Simulation summary

| formula | symmetry | case | theory | remark | electron effective mass [m₀] |
|---|---|---|---|---|---|
| Sc4LiAg3Se8 | #82 | - | PBEsol | - | 0.89 |
| B4P3Sb | #121 | - | GFN1-xTB (tight binding) | - | 0.59 |
| ordered Al0.75Ga0.25Te0.25Se0.25S0.5 | #8 | - | r2SCAN+D3(BJ) | doubtful | 0.48 |
| rhombohedral As2Te3 | - | sheet, 3 layers | LDA | doubtful: the gap is so narrow that the bands may be inverted | 0.05 |